First-principles data

Compound & System & Functional & Cd–O_sulfuryl distance [Å] & Shortest Cd–OH2 bond length [Å] & Cd–H2O bond length (max) [Å] \\
\hline
[Cd(HSO4)(H2O)5]⁺ dissolved in water & octahedral, singlet, ligand bound by 1 sulfuryl O, protonated at sulfuryl O; ligand, in any protonation state: sulfate & B3LYP-D4/C-PCM with no outer waters & 2.343 & 2.316 & 2.414 \\